{"compound": "ZrGe2", "space_group": "P2_1/m", "method": "r2SCAN meta-GGA", "B_0 [GPa]": 117}
{"compound": "Zr8N3O2", "space_group": "C2/m", "method": "SevenNet-l3i5 (machine-learned potential)", "B_0 [GPa]": 186}